Computed values

Formula	Symmetry	System	Functional	Instantaneous on-site magnetic moment along a single axis from dynamical mean-field theory applied to the frontier bands [μ_B]
La2FeO2S2	Pccm	bands: pbesol, kelvin: 600	PBEsol+DMFT on the frontier bands at 600 K	3.9
SrCrTeO6	C2	bands: r2scan, kelvin: 600	r²SCAN+DMFT on the frontier bands at 600 K	2
Li2RhO3	C2/m	bands: r2scan, kelvin: 600	r²SCAN+DMFT on the frontier bands at 600 K	1